First-principles data

Na2MnF6 (P-31m, No. 162), nonmagnetic calculation | TM (remark: doubtful: it includes the strain energy of another functional's geometry) | energy relative to the FM-initialized state: 2310 meV per Mn atom
MnPd8 (I4/mmm, No. 139), AFM stacking of FM (001) layers | hybrid DFT (HSE06) (remark: doubtful) | energy relative to the FM-initialized state: 210.4 meV per Mn atom
Sr2MnGe2OS6 (P-421m), spins alternating (100) planes | HISS (remark: doubtful: it includes the strain energy of another functional's geometry) | energy relative to the FM-initialized state: -2.81 meV per Mn atom
Sr3MnN3 (P63/m, No. 176), AFM stacking of FM (0001) layers | mBEEF (remark: doubtful: it includes the strain energy of another functional's geometry) | energy relative to the FM-initialized state: -1.82 meV per Mn atom
CaMn2P2 (I4/mmm, No. 139), AFM stacking of FM (100) layers | DFT (r2SCAN) (remark: doubtful: it includes the strain energy of another functional's geometry) | energy relative to the FM-initialized state: -85.78 meV per Mn atom
Mn2N (Pbcn, No. 60), nonmagnetic calculation | optB88-vdW (remark: doubtful: it includes the strain energy of another functional's geometry) | energy relative to the FM-initialized state: 73.20 meV per Mn atom
PbMn2F6 (P-31m, No. 162), AFM stacking of FM (0001) layers | optB88-vdW+U+SOC (remark: doubtful: it includes the strain energy of another functional's geometry) | energy relative to the FM-initialized state: -0.47 meV per Mn atom
ScMn2Ga5 (I4/mmm, No. 139), AFM stacking of FM (100) layers | DFT (r2SCAN) (remark: doubtful: it includes the strain energy of another functional's geometry) | energy relative to the FM-initialized state: 169.0 meV per Mn atom